Simulation summary

Formula	Space group	Case	Method	Remark	Surface formation energy [J/m²]	measured
Mg<sub>4</sub>ZnO<sub>5</sub>	Immm, orthorhombic	(010) facet, 6.3 Å thick layer	PBEsol	-	1.0	-
calcium orthostannate (Ca<sub>2</sub>SnO<sub>4</sub>)	Pbam, orthorhombic	(010) facet, 4.8 Å thick layer	PBE	doubtful: it includes the strain energy of another functional's geometry	1.3	-
Ga<sub>2</sub>PSb	P3m1, trigonal	(11-20) facet, 8.3 Å thick layer	PW91	doubtful: it includes the strain energy of another functional's geometry	0.4	-
C11b Hf<sub>2</sub>Cu	-	(001) facet, 11.0 Å thick layer	PBEsol	-	2.8	-
α-cristobalite SiO2	P41212	(001) surface, 8.8 Å film	Vashishta (force field)	-	0.3	SiO2 (amorphous): mean surface energy 0.259 J/m² (296 K, surface in air, HF solution calorimetry)
trigonal tellurium	P3<sub>2</sub>21, trigonal	(0001) facet, 10.0 Å thick layer	PBE	-	0.3	-
lithium fluoride (LiF)	-	(001) facet, 13.7 Å thick layer	PBE+D3(BJ)	-	0.7	LiF (Fm-3m): surface energy 0.34 J/m² (experimental)
anatase-type zirconia	-	(001) facet, 5.3 Å thick layer	PBEsol	-	1.2	ZrO2 (amorphous): mean surface energy 0.7 J/m² (surface enthalpy, derived from calorimetric data)
Cd<sub>5</sub>S<sub>3</sub>Se<sub>2</sub>	R3m, rhombohedral	(11-20) facet, 4.3 Å thick layer	MS2	doubtful: it includes the strain energy of another functional's geometry	0.3	-
ferroelectric lithium niobate	R3c, rhombohedral	(11-20) facet, 10.3 Å thick layer	WC	doubtful: it includes the strain energy of another functional's geometry	1.2	-
AlCu	R-3m, rhombohedral	(10-10) facet, 6.4 Å thick layer	PBE	-	1.0	-
orthorhombic tungsten diphosphide	-	(010) facet, 22.3 Å thick layer	PET-OMat-S (machine-learned potential)	-	1.2	-